First-principles data

WRuNi2 (space group No. 139); MACE-MPA-0 (machine-learned potential); bulk modulus B 283 GPa
AlBAs2 (space group No. 160); PBEsol; min. optical phonon freq. at Γ (imag. as negative) 84.90 cm-1
Co3Al2Ge2 (space group Immm); HSE06; E_form -0.2 eV per atom
LaCuO2 (space group No. 194), ε_biax = -0.5% in the (0001) plane; PBEsol+D3(BJ); total energy per atom referenced to zero strain 0.575 meV atom⁻¹; average in-plane stress (tensile positive) -0.899 GPa
CdNi2AuN (space group No. 123); PBEsol; bulk modulus B 163 GPa
NaAlSe2O8 (space group No. 12); r²SCAN; electron effective mass m* 0.56 m₀
Rh2PtGa (space group P4/mmm); N12; DOS within ~0.2 eV of EF 0.816 states/eV per atom; Fermi-surface average of vF 3.992 10⁵ m/s
Ti4Zn (space group I4/mmm), +2.4% biaxial strain in the (100) plane, other dimensions held; r²SCAN (remark: without LO-TO splitting); top zone-centre optical mode 223 cm-1
Mn2InSn (space group No. 123); PBEsol (remark: not the ground state); cell volume per atom 17 Å³/atom
M-type yttrium orthotantalate, +3% [100] uniaxial strain; r2SCAN+SOC; total energy per atom referenced to zero strain 5.535 meV atom⁻¹; uniaxial tensile stress (negative in compression) 4.186 GPa
YZr2N3 (space group No. 139), ε_biax = +1% in the (001) plane; WC; DOS within ~0.2 eV of EF 0.274 states/eV per atom; total energy per atom referenced to zero strain 4.146 meV atom⁻¹; average in-plane stress (tensile positive) 4.973 GPa
YHSeS (space group No. 6); LDA; frequency of the highest optical mode at Γ in the computed cell 2514 cm-1